First-principles data

Formula & Symmetry & System & Functional & εzz (z normal to the (0001) plane) [%] \\
\hline
ZnMg2O3 & #164 & +1% biaxial strain in the (0001) plane & GGA-PBEsol & -0.536 \\
GaInAsSb & #160 & -1.5% biaxial strain in the (0001) plane & GGA-PBE & 0.864 \\